Simulation summary

## ordered ZrSi0.25Ge1.75 (#8)
r2SCAN results
mean Si–neighbor distance (8 nearest neighbors): 2.767 Å
mean Ge–neighbor distance (8 nearest neighbors): 2.797 Å

## Zr3Mn3Co3SiGe2 (#44)
r2SCAN results
mean Si–neighbor distance (8 nearest neighbors): 2.559 Å

## ordered ZrSi0.75Ge1.25 (#8)
r2SCAN results
mean Si–neighbor distance (8 nearest neighbors): 2.761 Å
mean Ge–neighbor distance (8 nearest neighbors): 2.774 Å

## Th4Si3GeSe4 (#12)
r2SCAN results
mean Si–neighbor distance (8 nearest neighbors): 2.952 Å
mean Ge–neighbor distance (8 nearest neighbors): 2.958 Å